First-principles data

Calculations on decohesion between adjacent (001) planes in niobium monoarsenide (I41md) (NbAs prototype, cleavage through the 1.97 Å interlayer gap, complementary Nb and As terminations) with r²SCAN (remark: r2SCAN probably overstates the clean faces' magnetism) yield an energy per unit area to pull the two half-crystals rigidly apart by 0.15 Å of 0.118 J/m², an energy per unit area to pull the two half-crystals rigidly apart by 0.3 Å of 0.412 J/m², an energy per unit area to pull the two half-crystals rigidly apart by 0.45 Å of 0.806 J/m², an energy per unit area to pull the two half-crystals rigidly apart by 0.6 Å of 1.243 J/m², an energy per unit area to pull the two half-crystals rigidly apart by 0.8 Å of 1.815 J/m² and an energy per unit area to pull the two half-crystals rigidly apart by 1.05 Å of 2.442 J/m².